Computed values

When substitutional Mo on the Cd site in ordered Mg0.75Cd0.25Te in P-43m (an ordered alloy) is calculated with HSE06, the distance from the Mo atom to its nearest neighbour, Te (charge +1) is 2.70 Å, the displacement of the Mo atom from the lattice site (charge +1) is 0.14 Å, the distance from the Mo atom to its nearest neighbour, Te (charge 0) is 2.80 Å and the displacement of the Mo atom from the lattice site (charge 0) is 0.10 Å.